Computed values

| Crystal | Space group | System | Functional | Remark | Result |
|---|---|---|---|---|---|
| hexagonal InGaSSe | P-6m2 | uniaxially strained by -3% along [1-100] | PBE+D3 | - | E_strained − E_unstrained 5.370 meV atom⁻¹; uniaxial normal stress (compression negative) -2.130 GPa |
| tetragonal barium bismuth antimonide (Ba4BiSb) | I4mm | (001) in-plane biaxial strain of -3%, no out-of-plane cell relaxation | AM05 | - | E_strained − E_unstrained 14.46 meV atom⁻¹; half-trace of the in-plane stress tensor (compression negative) -1.909 GPa |
| rhombohedral zinc thallium gallium oxide (ZnTlGaO4) | R3m | +2.25% biaxial strain parallel to (10-10) | PET-MAD-S 1.6+D3(BJ) (machine-learned potential) | - | E_strained − E_unstrained 7.931 meV atom⁻¹; half-trace of the in-plane stress tensor (compression negative) 4.606 GPa |
| Sn2Ge3SiN8 | Cm | +1.5% biaxial strain in the (001) plane | PBEsol | - | E_strained − E_unstrained 7.309 meV atom⁻¹; half-trace of the in-plane stress tensor (compression negative) 7.111 GPa |
| tetragonal magnesium zinc oxide (Mg2ZnO3) | I4/mmm | -1.6% biaxial strain parallel to (001) | SevenNet-0 (machine-learned potential) | - | E_strained − E_unstrained 4.277 meV atom⁻¹; half-trace of the in-plane stress tensor (compression negative) -4.506 GPa |
| cubic SrNbO3 | - | -1.5% biaxial strain parallel to (110) | SevenNet-l3i5 (machine-learned potential) | - | E_strained − E_unstrained 5.197 meV atom⁻¹; half-trace of the in-plane stress tensor (compression negative) -4.140 GPa |
| cubic V4CN3 | Pm-3m | uniaxially strained by -2.4% along [001] | r²SCAN | doubtful | E_strained − E_unstrained 11.72 meV atom⁻¹ |
| rhombohedral indium gallium nitride (InGa5N6) | R3 | (11-20) in-plane biaxial strain of +1.6%, no out-of-plane cell relaxation | PET-OMat-S (machine-learned potential) | - | E_strained − E_unstrained 7.346 meV atom⁻¹; half-trace of the in-plane stress tensor (compression negative) 5.683 GPa |
| tetragonal barium yttrium tantalum oxide (Ba2YTaO6) | P4/mmm | uniaxially strained by +2% along [110] | CHGNet 0.3.0 (machine-learned potential) | - | E_strained − E_unstrained 3.642 meV atom⁻¹; uniaxial normal stress (compression negative) 3.527 GPa |
| SnSiO4 | Cmmm | +3% biaxial strain in the (010) plane, other dimensions held | rigid-ion Morse (force field) | - | E_strained − E_unstrained 37.43 meV atom⁻¹; half-trace of the in-plane stress tensor (compression negative) 18.38 GPa |
| GeSe2 | - | 2D sheet, in-plane strain: +3.2%, biaxial | PET-MAD-S 1.6 (machine-learned potential) | - | E_strained − E_unstrained 21.98 meV atom⁻¹; average in-plane stress (tensile positive) 2.726 N/m |
| Mo4S5Se3 | P3m1 | +1% biaxial strain in the (0001) plane | rev-vdW-DF2 | - | E_strained − E_unstrained 2.611 meV atom⁻¹; half-trace of the in-plane stress tensor (compression negative) 2.345 GPa |
| Sc4InN5 | R-3m | +3% biaxial strain in the (0001) plane, other dimensions held | PET-MAD-S 1.6 (machine-learned potential) | - | E_strained − E_unstrained 30.07 meV atom⁻¹; half-trace of the in-plane stress tensor (compression negative) 12.98 GPa |
| orthorhombic barium titanium lead oxide (Ba2TiPbO6) | Amm2 | -4.5% strain along the [100] axis, no transverse cell relaxation | MACE-MPA-0+D3(BJ) (machine-learned potential) | - | E_strained − E_unstrained 24.78 meV atom⁻¹; uniaxial normal stress (compression negative) -12.53 GPa |
| Sc2In | P63/mmc | -2.4% biaxial strain in the (10-10) plane | PET-OMAD-S (machine-learned potential) | - | E_strained − E_unstrained 9.866 meV atom⁻¹; half-trace of the in-plane stress tensor (compression negative) -3.144 GPa |
| rhombohedral lithium bismuth niobium oxide (Li2BiNbO6) | R-3 | +0.5% biaxial strain parallel to (0001) | PBE | - | E_strained − E_unstrained 0.256 meV atom⁻¹; half-trace of the in-plane stress tensor (compression negative) 0.972 GPa |